DFT results

Q: What does PET-OMat-S (machine-learned potential) give for In₂GaAlSb₄ (Cm, No. 8)?
A: The formation energy is -0.1 eV/atom.

Q: What does GGA-PBE give for Al₂GaAs₃ (Imm2, No. 44)?
A: The formation energy is -0.5 eV/atom.

Task: estimate the PW91 result for TiBiO₃ (Pm3̄m, No. 221).
Answer: computed band gap 0.0 eV

Q: What does PET-OMAD-S (machine-learned potential) give for VHfTaC₃ (P3m1, No. 156)?
A: The formation energy is -0.7 eV/atom.

Q: What does GGA-PBEsol give for La₂NiZnO₆ (R3̄, No. 148) (+3% [0001] uniaxial strain, lateral dimensions fixed)?
A: The energy relative to the unstrained cell is 8.231 meV/atom and the uniaxial stress, positive in tension is 7.801 GPa.

Task: estimate the PET-MAD-S 1.6+D3(BJ) (machine-learned potential) result for Al₅P₃Sb₂ (R3m, No. 160) (remark: without LO-TO splitting).
Answer: highest zone-center phonon 455 cm-1

Task: estimate the GGA-PBEsol result for WMoO₆ (Cmm2, No. 35) (uniaxial strain ∥ [001]: +1.5%).
Answer: volume 14 Å³/atom

Q: What does GGA-PBEsol give for Sr2TiCoO6 (P4/mmm) (+4.5% uniaxial strain along [001])?
A: The lattice constant a is 5.315 Å, the lattice constant c is 4.031 Å, the density is 5.512 g/cm³, the mean distance to the nearest neighbour is 2.047 Å, the shortest distance from Sr to its first shell of neighbours is 2.658 Å and the longest distance from Sr to its first shell of neighbours is 2.756 Å.

Task: estimate the GGA-PBEsol result for Sc₂GaN₃ (Pm, No. 6) (in the unit cell of In₂GaN₃).
Answer: computed band gap 2.2 eV

Task: estimate the PW91 result for scheelite-type HfSiO4 (I41/a).
Answer: computed smallest direct gap 4.907 eV

Q: What does r²SCAN give for a two-dimensional (2D) nanosheet of tin monoxide (SnO) (uniaxial Δa/a0 = -0.5%, with a the shortest lattice vector)?
A: The ionization potential is 5.8 eV.

Task: estimate the GGA-PBEsol result for CoCuAl (Imma) (at 8 GPa).
Answer: volume 12 Å³/atom